First-principles data

r²SCAN predicts that a Ga atom (bonded to 4 O; 3.41 Å from the defect) at interstitial H (charge -1; as a hydroxyl; nearest metals Ga at 2.4 Å, In at 2.4 Å, Zn at 2.4 Å, In at 2.7 Å and Ga at 3.4 Å) in amorphous InGaZnO4 (cooled at 3 K/ps) (remark: not checked against measurements; a learned potential made the glass; metals trap two of the electrons, and in HSE06 such forms are almost never as stable as charge +1; includes a lasting rearrangement of the glass; without the cell's charged background, about 0.2 eV higher per unit of positive charge; with the core hole its sign may differ) has an initial-state Ga 1s binding energy relative to the average for gallium in the defect-free film of 0.13 eV and an initial-state chemical shift of the Ga 1s XPS binding energy from the same atom's defect-free value of -0.06 eV.